Calculations on InCd2CuS4 (I-42m) with r²SCAN+rVV10 yield a density of 4.82 g/cm^3, an energy relative to competing phases of 10 meV/atom and a cohesive energy Ec of 3.42 eV per atom.
With Boltzmann equation in r²SCAN+U, with Bi's mass set to 45, we obtain for rhombohedral bismuth iron oxide (temperature: 300, mass of: Bi, mass: 45.0) an average frequency-normalised phonon broadening at room temperature from Boltzmann transport in r2SCAN+U with a modified mass for one element of 5.12 %, an interband tunnelling share of the lattice thermal conductivity at room temperature (Boltzmann equation, r²SCAN+U, modified mass for one element) of 16.30 %, a 4ph share of the total scattering rate of heat-carrying phonons at room temperature (r2SCAN+U phonon BTE, mass substitution on one element) of 9.9 % and a phonon mean free path at 50% cumulative lattice thermal conductivity at room temperature (BTE, r2SCAN+U, one element's mass changed) of 29.8 nm.
Calculations on Ni7Gd3B2 (P63/mmc) with DFT-r2SCAN (remark: the magnetic order is undecided) yield a maximum atomic magnetic moment μ_max of 7.12 μB, a μ_0M_s of 0.53 T, a magnitude of the spin polarisation P at the Fermi energy of 9 % and an energy change from FM to the most stable non-FM ordering of -4 meV per magnetic atom. In the lab, it shows a saturation moment per atom of 1.74 μB (4.2 K, at 7 T).
With Boltzmann equation in r²SCAN+U, we obtain for Li4Ti5O12 (C2/c) a lattice thermal conductivity anisotropy κ_max/κ_min at room temperature (r2SCAN+U, BTE) of 1.44, a lowest directional κL at room temperature (r2SCAN+U, phonon BTE) of 2.52 W/m·K, a mean relative phonon linewidth at room temperature (r2SCAN+U) of 5.0 % and a Tr(κph)/3 at room temperature from the phonon Boltzmann equation at the r2SCAN+U level of 3.14 W/m·K.